Calculated properties

crystal  space group  case  functional  change of the net moment by a vacancy [μB]
Ba18BiV11O48  Cm  neutral O vacancy  r2SCAN  0.00
silver tantalate  R-3c, #167  neutral missing Ag atom  r2SCAN  0.00
RuCoTa<sub>2</sub>  Fm-3m, #225  neutral missing Co atom  r2SCAN  -7.92
Pt<sub>7</sub>Co  Fm-3m, #225  neutral missing Co atom  r2SCAN  -3.94
corundum (aluminium oxide)  -  neutral missing O atom  r2SCAN  0.00
spinel zinc gallate  Fd-3m, #227  neutral missing O atom  r2SCAN  0.00
3R-copper(I) aluminate  -  neutral missing Cu atom  PBEsol  0.00
InSc<sub>4</sub>N<sub>3</sub>  P6<sub>3</sub>/mmc, #194  neutral missing N atom  r2SCAN  0.00
Sc<sub>2</sub>CoO<sub>4</sub>  Fd-3m, #227  neutral missing O atom  r²SCAN+U  0.00
Gd8Si4O19  P21  neutral Si vacancy  r2SCAN  0.00
NbSbO<sub>5</sub>  Cc, #9  neutral missing O atom  PBEsol  0.00
AgCu<sub>2</sub>Na<sub>2</sub>KP<sub>2</sub>  C2/m, #12  neutral missing Cu atom  r2SCAN  0.81
NiB<sub>36</sub>N<sub>36</sub>  C2/m, #12  neutral missing B atom  r²SCAN+rVV10  1
PZT 40/60  Pmm2, #25  neutral missing O atom  HSE06  0.00
Al<sub>3</sub>Ni<sub>4</sub>Ge  Im-3m, #229  neutral missing Ni atom  r2SCAN  0.00
Hf26Nb2Mo4C19N13  P4/mmm  neutral N vacancy  r2SCAN  0.00
CeIn<sub>5</sub>B<sub>6</sub>O<sub>18</sub>  P-3, #147  neutral missing O atom  r2SCAN  0.00
lithium niobite  P-6m2, #187  neutral missing Nb atom  r2SCAN  1
Sc<sub>4</sub>TeS<sub>5</sub>  C2, #5  neutral missing Sc atom  r2SCAN  0.00
Al<sub>2</sub>GeTe  I-42d, #122  neutral missing Al atom  r²SCAN+rVV10  1
beta-cadmium diphosphide  P4<sub>3</sub>2<sub>1</sub>2, #96  neutral missing Cd atom  r2SCAN  1.97
Mo<sub>35</sub>TaN<sub>19</sub>  Cm, #8  neutral missing N atom  r2SCAN  0.00
HgAg<sub>2</sub>GeTe<sub>2</sub>Se<sub>2</sub>  C2, #5  neutral missing Ag atom  r²SCAN+rVV10  0.00
cesium tetrabromothallate(III)  P2<sub>1</sub>/c, #14  neutral missing Tl atom  r²SCAN+rVV10  1